First-principles data

* Na2Li (space group Cmcm): LDA (remark: doubtful: it includes the strain energy of another functional's geometry) mixing energy relative to Na and Li in the P63/mmc structure 38.40 meV/atom